F-for-O substitution in a monoclinic HfO$_2$(010) stack with TiN(001) electrodes on both sides, site coordinated to 3 Hf and 1 Ti, 2.1 Å from the electrode's surface plane at interface 1, 9.4×10¹³ cm⁻² / r2SCAN meta-GGA (remark: one site in one model; includes another atom's leaving its site; includes a wider rearrangement of the stack; not checked against measurements) / formation energy at the metal gate Fermi level, chemical potentials from F$_2$ and O$_2$ molecules -0.48 eV
Ti$_3$AlC(001)/m-HfO$_2$(001)/Ti$_3$AlC(001) stack with an interstitial H, in the electrode, 4.1 Å from interface 1, 7.5×10¹³ cm⁻² / DFT (PBEsol) (remark: one site in one model; not checked against measurements) / defect formation energy at the electrode Fermi level, referenced to H$_2$ molecules -0.22 eV
O vacancy in a stack of orthorhombic Hf0.5Zr0.5O2 between W(001) electrodes with 6.0 more O per nm², sheet concentration of 7.5×10¹³ cm⁻² in orthorhombic-phase Hf$_{0.5}$Zr$_{0.5}$O$_2$, 6.5 Å from the electrode's outer atomic plane at interface 2, site with bonds to 1 Hf and 2 Zr / r2SCAN meta-GGA (remark: one site in one model; includes a wider rearrangement of the stack; not checked against measurements) / defect formation energy at the electrode Fermi level, referenced to O$_2$ molecules 5.33 eV / energy cost of moving oxygen from this site to an interstitial site deep in the electrode (negative when favourable) 5.23 eV / energy change on moving this site's O atom to the closer interface (negative if energetically favorable) 2.09 eV
interstitial O in a stack of monoclinic HfO2(001) between TaN(001) electrodes, 2.0 Å from the electrode's outer plane at interface 2, 7.5×10¹³ per cm² / LAK (remark: one site in one model; not checked against measurements) / defect formation energy at the electrode Fermi level, referenced to O$_2$ molecules -5.82 eV
substitutional N at the O site in an amorphous ZrO$_2$ stack between TiN(001) electrodes with 5.2 extra O/nm², site coordinated to 1 Ti and 2 Zr, 2.0 Å from the electrode's surface plane at interface 1, 8.6×10¹³ cm⁻² / r2SCAN meta-GGA (remark: one site in one model; not checked against measurements) / formation energy at the metal gate Fermi level, chemical potentials from N$_2$ and O$_2$ molecules 3.63 eV
interstitial O in a stack of monoclinic HfO2(010) between W(110) electrodes with 5.6 more O per nm², 1.3 Å from the outermost electrode layer at interface 2, areal density 9.4×10¹³ cm⁻² / r2SCAN meta-GGA (remark: one site in one model; not checked against measurements) / defect formation energy at the electrode Fermi level, referenced to O$_2$ molecules -3.87 eV
a Ru vacancy in a stack of amorphous Al2O3 between Ru(0001) electrodes, in the electrode's outer plane at interface 1, at a site bonded to 1 O + 9 Ru, 10.5×10¹³ per cm² / HSE06 hybrid DFT (remark: one site in one model; includes a wider rearrangement of the stack; run without spin; a hybrid's energy for a metal is a doubtful reference; not checked against measurements) / formation energy at the electrode's Fermi level (against hcp Ru) 1.50 eV
an O vacancy in a stack of monoclinic HfO2(010) between Mo(110) electrodes, 4.5 Å from the electrode's outer plane at interface 2, in the monoclinic HfO2, at a site bonded to 3 Hf, 9.4×10¹³ per cm² / HSE06 hybrid DFT (remark: one site in one model; not checked against measurements) / defect formation energy at the electrode Fermi level, referenced to O$_2$ molecules 5.96 eV / energy cost of moving oxygen from this site to an interstitial site deep in the electrode (negative when favourable) 5.48 eV / energy change on moving this site's O atom to the closer interface (negative if energetically favorable) 1.24 eV
H on O's site in a stack of amorphous Al2O3 between TiN(001) electrodes with 5.2 more O per nm², 1.8 Å from the electrode's outer plane at interface 1, at a site bonded to 2 Al + 1 Ti, 8.6×10¹³ per cm² / r2SCAN meta-GGA (remark: one site in one model; not checked against measurements) / formation energy at the metal gate Fermi level, chemical potentials from H$_2$ and O$_2$ molecules 4.72 eV
Al on Si's site in a stack of amorphous SiO$_2$ between Ru(0001) electrodes with 1.1 more O per nm², interface 1, a-SiO$_2$ side, 10.3 Å from the electrode's surface plane, site bonded to 4 O, 10.5×10¹³ /cm² / LAK (remark: one site in one model; a lone defect's would differ; not checked against measurements) / formation energy at the electrode's Fermi level (against fcc Al and Si) 0.91 eV
interstitial H in a stack of orthorhombic Hf0.5Zr0.5O2 between TiN(111) electrodes, in the electrode, 2.6 Å from interface 1, 6.3×10¹³ cm⁻² / DFT (PBEsol) (remark: one site in one model; not checked against measurements) / defect formation energy at the electrode Fermi level, referenced to H$_2$ molecules 1.93 eV
TaC(001)/m-HfO$_2$(001)/TaC(001) stack with an interstitial H, in the electrode, 3.8 Å from interface 2, 7.5×10¹³ cm⁻² / r2SCAN meta-GGA (remark: one site in one model; not checked against measurements) / defect formation energy at the electrode Fermi level, referenced to H$_2$ molecules 1.77 eV
lanthanum substituted for molybdenum in a stack of amorphous Al$_2$O$_3$ sandwiched between Mo(110) electrodes with 6.2 extra oxygen atoms per square nanometer, in the interfacial atomic layer of the electrode at interface 1, 6 Mo and 3 O nearest neighbours, areal density 8.9×10¹³ cm⁻² / HSE06 hybrid DFT (remark: one site in one model; a hybrid's energy for a metal is a doubtful reference; not checked against measurements) / formation energy at the electrode's Fermi level (against double hcp La and bcc Mo) -1.78 eV
Al substituting for Ti in a stack of amorphous Ta$_2$O$_5$ sandwiched between TiN(001) electrodes, with 5.2 nm⁻² of excess O, in the interfacial atomic layer of the electrode at interface 1, 5 N and 1 O nearest neighbours, areal density 8.6×10¹³ cm⁻² / HSE06 hybrid DFT (remark: one site in one model; a hybrid's energy for a metal is a doubtful reference; not checked against measurements) / formation energy with E$_F$ pinned to the electrode's Fermi level, against fcc Al and hcp Ti 1.72 eV
interstitial O in a stack of amorphous SiO2 between Pt(111) electrodes, 3.9 Å inside the electrode from interface 1, 9.9×10¹³ per cm² / HSE06 hybrid DFT (remark: one site in one model; includes a wider rearrangement of the stack; run without spin; not checked against measurements) / defect formation energy at the electrode Fermi level, referenced to O$_2$ molecules 0.68 eV
Nb on Si's site in a stack of amorphous SiO2 between Mo(110) electrodes with 1.8 more O per nm², 2.6 Å from the electrode's outer plane at interface 1, at a site bonded to 4 O, 8.9×10¹³ per cm² / LAK (remark: one site in one model; includes a wider rearrangement of the stack; not checked against measurements) / formation energy at the electrode's Fermi level (against bcc Nb and Si) -0.17 eV
Al on W's site in a stack of amorphous SiO2 between W(110) electrodes with 1.8 more O per nm², in the electrode's outer plane at interface 1, at a site bonded to 2 O + 8 W, 8.8×10¹³ per cm² / HSE06 hybrid DFT (remark: one site in one model; a hybrid's energy for a metal is a doubtful reference; not checked against measurements) / formation energy at the electrode's Fermi level (against fcc Al and bcc W) -0.80 eV
Ti vacancy in a stack of amorphous SiO2 between TiN(001) electrodes with 1.7 more O per nm², site in the electrode's interface layer (interface 1), CN(N) = 5, 8.6×10¹³ cm⁻² / HSE06 hybrid DFT (remark: one site in one model; a hybrid's energy for a metal is a doubtful reference; not checked against measurements) / formation energy at the electrode's Fermi level (against hcp Ti) 3.36 eV
F substituting for O in amorphous HfO$_2$ sandwiched between Ru(0001) electrodes, 3.0 Å from the electrode's outer plane at interface 1, in the amorphous HfO2, at a site bonded to 3 Hf + 1 Ru, 10.5×10¹³ per cm² / LAK (remark: one site in one model; the defect moves or rebonds away from this site; includes another atom's leaving its site; includes a wider rearrangement of the stack; far spins add noise; not checked against measurements) / formation energy at the metal gate Fermi level, chemical potentials from F$_2$ and O$_2$ molecules -0.56 eV
C substituting for O in amorphous HfO$_2$ sandwiched between Pt(111) electrodes, site coordinated to 2 Hf and 1 Pt, 1.2 Å from the electrode's surface plane at interface 1, 9.9×10¹³ cm⁻² / r2SCAN meta-GGA (remark: one site in one model; the defect moves or rebonds away from this site; includes another atom's leaving its site; includes a wider rearrangement of the stack; not checked against measurements) / formation energy at the electrode Fermi level, referenced to graphite and molecular O$_2$ 2.79 eV